First-principles data

a-Sn20.8Ga7.9Al7.2O64.2 by r2SCAN+rVV10 (remark: a learned potential made the glass; this method failed its lab check; its conductivities tend to be low) => κ_AF(600 K) 0.990 W/(m·K)
a-Hf–Y–Al–O–N (20.6 at.% Hf, 14.5 at.% Y, 3.1 at.% Al, 50 at.% O and 11.7 at.% N) by r2SCAN+rVV10 (remark: a learned potential made the glass) => Cahill-Pohl minimum thermal conductivity at room temperature 0.90 W/(m·K), Cahill-Pohl lower limit to the thermal conductivity at high T 0.99 W/(m·K), v_L 4.95 km s⁻¹, shear wave velocity 2.58 km s⁻¹
a-Sn20Ga7.6In6.9Zn1.8O63.6 by r2SCAN with HSE06's shift (remark: a learned potential made the glass) => refractive index at a wavelength of 633 nm 2.045
a-Al2HfO5, Ca_Al center by HSE06 (remark: this method missed its lab check; a learned potential made the glass) => SD of vertical charge transition level from E_VBM across defect sites (q: 0 → -1) 0.32 eV
a-In16.5Zn15.2Zr9.5O58.8 by r2SCAN+rVV10 (remark: a learned potential made the glass) => mass density (ρ) 6.022 g cm⁻³, tensile modulus 101.121 GPa, mean cationic coordination number ⟨CN⟩ 5.227, mean bond length ⟨d⟩ 2.097 Å, ΔE_f -2.210 eV/atom
a-Al14.3Sr11.4Si8.4Mg8O57.8 by a learned potential => mass density (ρ) 3.284 g cm⁻³, atomic density 72.109 atoms/nm³, mean cationic coordination number 4.972
a-GeSbTeS (atomic ratio Ge:Sb:Te:S = 34:13:23:30) by r2SCAN+rVV10 (remark: a learned potential made the glass; this method failed its lab check; its conductivities tend to be low) => κ_AF(600 K) 0.181 W/(m·K)
a-Si2N2O, Ca_i center by HSE06 (remark: this method missed its lab check in oxides; a learned potential made the glass; only 2 of 6 sites gave a value) => SD of vertical charge transition level from E_VBM across defect sites (q: +2 → +1) 0.07 eV
a-SiC:H (73 at.% Si, 14 at.% C and 13 at.% H, density 2.281 g/cm³) by r2SCAN+rVV10 (remark: a learned potential made the glass) => pressure P -1.4 GPa
a-Hf25Si6.4Al2.4O66.3 by r2SCAN+rVV10 (remark: a learned potential made the glass; this method failed its lab check; its conductivities tend to be low) => κ_AF(600 K) 0.842 W/(m·K)
amorphous Ta26Si11Nb10Te53 oxide by r2SCAN (remark: a learned potential made the glass) => static relative permittivity 19.386
a-Ga2O3, Ti_i center, mean over sites by r2SCAN (remark: the same calculation in HSE06 failed its lab check; a learned potential made the glass; only 1 of 6 sites gave a value) => (+1/0) donor level above the valence band 2.26 eV, (+2/0) transition level above the valence band 2.56 eV
a-GeAsSe (atomic ratio Ge:As:Se = 16:31:53) by r2SCAN with HSE06's shift (remark: a learned potential made the glass) => refractive index at a wavelength of 1550 nm 2.773
a-Si–Al–O–N (37.4 at.% Si, 3.7 at.% Al, 15.9 at.% O and 43 at.% N) by r2SCAN+rVV10 (remark: a learned potential made the glass; this method failed its lab check; its conductivities tend to be low) => diffuson thermal conductivity (Allen-Feldman) at room temperature 1.35 W/(m·K), thermal diffusivity κ/(ρc) at room temperature 0.653 mm²/s
amorphous AlN, interstitial H, mean over sites by HSE06 (remark: this method failed its lab check in oxides; a learned potential made the glass; the carrier often lies away from the defect) => (+1/0) donor level above the valence band 2.91 eV, (+1/0) donor level below the conduction band 0.61 eV, (0/-1) acceptor level above the valence band 2.41 eV, (0/-1) acceptor level below the conduction band 1.11 eV
a-GeTeSe (atomic ratio Ge:Te:Se = 25:46:29) by r2SCAN+rVV10 (remark: a learned potential made the glass) => mass density (ρ) 4.886 g cm⁻³, tensile modulus 17.442 GPa, mean coordination number 2.557, mean bond length ⟨d⟩ 2.556 Å, ΔE_f -0.040 eV/atom